Computed values

GB diffusion of Ti in the Σ5 (210)[001] symmetric tilt GB of fcc Cu by RPBE (remark: the same calculation in r2SCAN missed its lab check) → segregation energy from its most stable site in bulk Cu (negative if bound) -0.29 eV